Computed values

Mg₂Ge₂PBi₂As (C2, No. 5)
functional: vdW-DF-cx
Mg₂Ge₂PAs₃–Mg₂Ge₂PBi₃ mixing energy (C2 endmembers as reference): 27.35 meV per atom